First-principles data

Pa2OsSi2 in Immm; DFT-r2SCAN; average Bader volume per Pa atom: 20.7 Å^3; average Bader volume per Os atom: 21.4 Å^3; average Bader volume per Si atom: 15.6 Å^3
NiRu3As4 (nickel ruthenium arsenide) in #6; DFT-r2SCAN; L* (CIELAB colour): 75; CIELAB a* (+ red, − green): 0.00; yellowness (b*): 1; CIE 1976 a,b chroma: 1
intermetallic MgRh2Al10 in #63; DFT-r2SCAN; free-carrier plasma energy without interband screening: 3.01 eV; lowest of the three principal unscreened plasma energies: 2.54 eV; lowest plasmon energy: 16.98 eV; solar absorptivity of the opaque material: 35 %; VLT (10 nm film): 10 %; width of the hyperbolic frequency range: 0.00 eV
CaInUCl6 (calcium indium uranium chloride) in #163; r2SCAN+U; E_VBM − E_VBM(opposite spin): 1.67 eV; onset of opposite-spin states above the bottom of the conduction band: 0.28 eV
CsAgHgS2 (cesium silver mercury sulfide) in #67; r2SCAN+rVV10; number of electrons in occupied 5p states per Cs atom: 6.0; occupied Cs 5p band centre relative to the VBM: -8.33 eV; number of electrons in occupied 4d states per Ag atom: 9.7; occupied Ag 4d band centre relative to the VBM: -3.57 eV; number of electrons in occupied 5d states per Hg atom: 10; occupied Hg 5d band centre relative to the VBM: -6.51 eV
BaZnSe2 (barium zinc selenide) in #62; r2SCAN+rVV10; G: 18.3 GPa; Young's modulus: 47.9 GPa; Poisson's ratio: 0.31; ρ_calc: 5.17 g cm⁻³; hydrostatic bulk modulus: 41.2 GPa; universal anisotropy factor AU: 0.68
MgMnTi2O6 (magnesium manganese titanium oxide) in #146; r2SCAN+U; bulk modulus: 177 GPa
Na2Al2As3 (sodium aluminum arsenide) in #14; DFT-HSE06; theoretical energy gap: 1.83 eV
FrGaO2 (francium gallium oxide) in #46; DFT-r2SCAN; electron density-of-states effective mass: 0.28 m_e; CB effective density of states at 300 K: 3.7e+18 per cm³; energy separation between the two lowest conduction bands: 3.11 eV; hole mass: 3.6 m_e; effective hole mass for density of states calculations: 9.4 m_e; effective DOS Nv (T = 300 K): 7.2e+20 per cm³
intermetallic LaAg3In2 in #65; DFT-r2SCAN; Drude plasma frequency: 5.05 eV; rms electron group velocity at EF: 7.38 ×10⁵ m/s; figure of merit ρ0λ: 14.9 ×10⁻¹⁶ Ω m²; minimum plasma energy ħω_p: 4.69 eV; ħω_p (max): 5.64 eV; resistivity scaling figure of merit ρλ for the best axis: 12.0 ×10⁻¹⁶ Ω m²
Cs2RbBi2Cl9 (cesium rubidium bismuth chloride) in #150; r2SCAN+rVV10; volume: 32.8 Å³ per atom
trizinc diarsenate in #14; DFT-r2SCAN; r²SCAN bandgap excluding SOC: 2.80 eV
KLi2LaCl6 in R3; DFT-HSE06; theoretical Eg (direct): 6.36 eV; theoretical Eg (with SOC): 6.30 eV; theoretical direct band gap with SOC: 6.31 eV
TlFeO3 (thallium iron oxide) in #62; r2SCAN+U; highest spin moment in any atom-centred sphere: 3.96 μ_B; mean spin-splitting energy over the uppermost 1 eV of the occupied bands: 0.022 eV; mean spin splitting ⟨ΔEs⟩ of the empty bands (lowest 1 eV): 0.013 eV; total energy of the lowest non-AM ordering minus that of the lowest AM ordering: 23 meV per magnetic atom
intermetallic Nb3Mo2Rh in #123; DFT-r2SCAN; Drude plasma frequency: 4.31 eV; rms electron group velocity at EF: 4.62 ×10⁵ m/s; figure of merit ρ0λ: 13.9 ×10⁻¹⁶ Ω m²; minimum plasma energy ħω_p: 3.76 eV; ħω_p (max): 4.56 eV; resistivity scaling figure of merit ρλ for the best axis: 12.4 ×10⁻¹⁶ Ω m²
SnIn5Sb3Te in #1; r2SCAN+rVV10; bulk modulus: 43 GPa
Cs4SiS4 in #137; r2SCAN+rVV10; E above hull: 16 meV atom⁻¹; E_coh: 3.65 eV per atom; ρ_calc: 3.64 g cm⁻³
Li3Pd4Ge in I4/mmm; DFT-r2SCAN; reflectance at 450 nm: 56 %; reflectance at 550 nm: 61 %; reflectance at 633 nm: 59 %; reflectance at 650 nm: 61 %
intermetallic TaAuAl in #107; DFT-r2SCAN; L* (CIELAB colour): 78; CIELAB a* (+ red, − green): 1; yellowness (b*): 2; CIE 1976 a,b chroma: 3
Sr6Sn5N2 (strontium tin nitride) in #59; DFT-r2SCAN; Sr 4d projected DOS at the Fermi level (states/eV per Sr atom): 0.11; Sn 5s projected DOS at the Fermi level (states/eV per Sn atom): 0.003; Sn 5p projected DOS at the Fermi level (states/eV per Sn atom): 0.16; N 2p projected DOS at the Fermi level (states/eV per N atom): 0.059
Na2Lu3Te4O12I3 in #13; DFT-r2SCAN; electron density-of-states effective mass: 2.2 m_e; CB effective density of states at 300 K: 8e+19 per cm³; energy separation between the two lowest conduction bands: 0.11 eV; hole mass: 0.80 m_e; effective hole mass for density of states calculations: 3.4 m_e; effective DOS Nv (T = 300 K): 1.6e+20 per cm³
Sc2RuGe (scandium ruthenium germanide) in #123; DFT-r2SCAN; Sc 3d projected DOS at the Fermi level (states/eV per Sc atom): 0.22; Ru 4d projected DOS at the Fermi level (states/eV per Ru atom): 0.37; Ge 4s projected DOS at the Fermi level (states/eV per Ge atom): 0.064; Ge 4p projected DOS at the Fermi level (states/eV per Ge atom): 0.25
PtBaP2O7 in #62; r2SCAN shifted to the HSE06 gap; theoretical excess of the optical onset over the energy gap: 1.99 eV; direct absorption onset at α = 10 μm⁻¹: 4.60 eV; coefficient of direct absorption for 589 nm light: 0.00 per μm; η_max of an ideal 0.5 μm thick solar cell (direct transitions only): 0.4 %
intermetallic MnCoGa in #107; DFT-r2SCAN; logarithmic volume derivative of the magnetic moment: 0.29; hydrostatic bulk modulus: 155 GPa
Ga2TeS2 in #9; r2SCAN+rVV10 shifted to the HSE06 gap; long-wavelength refractive index: 2.60; electronic dielectric constant: 6.78; real refractive index (589 nm): 2.82; long-wavelength birefringence: 0.063; refractive-index anisotropy at 589 nm: 0.083; direct absorption onset at α = 1 μm⁻¹: 2.59 eV
C11H11NO5 in #2; r2SCAN+rVV10; conduction-band effective mass: 11.00 m_e
intermetallic YNi2Cu in #166; DFT-r2SCAN; dNN(Ni–Cu): 2.38 Å; dNN(Y–Ni): 2.66 Å
ZrHSI in #160; r2SCAN+rVV10; effective mass of conduction electrons within the a–b plane: 2.1 m_e; me* along c: 0.54 m_e
intermetallic TiIr7 in #225; DFT-r2SCAN; volume: 14.2 Å³ per atom
YS2H in #11; DFT-r2SCAN; hole mass parallel to the c-axis: 0.41 m_e; effective mass of holes normal to the (100) plane: 1.0 m_e; mh* along b: 2.4 m_e
KLiLaTe4 (potassium lithium lanthanum telluride) in #129; r2SCAN+rVV10; theoretical Eg (with SOC): 0.00 eV
RbNa2GaI4 (rubidium sodium gallium iodide) in #10; r2SCAN+rVV10; electron density-of-states effective mass: 0.73 m_e; CB effective density of states at 300 K: 1.6e+19 per cm³; energy separation between the two lowest conduction bands: 0.70 eV; hole mass: 1.5 m_e; effective hole mass for density of states calculations: 3.9 m_e; effective DOS Nv (T = 300 K): 2e+20 per cm³